Simulation summary

Hg2PoTe (P4/mmm, No. 123), +1% uniaxial strain along [110]; DFT-PBEsol; lowest optical phonon at the zone centre (negative if imaginary): 17.07 cm⁻¹